compound  space group  system  theory  density of states within about 0.4 eV of the Fermi level [states/eV per atom]
trigonal Ti₃Ta₄NbC₄  P3m1  neutral V_Nb, 48 atoms per supercell  HSE  0.484
trigonal Ti₂Pd₃In  P3̄m1  -  r2SCAN+rVV10  0.854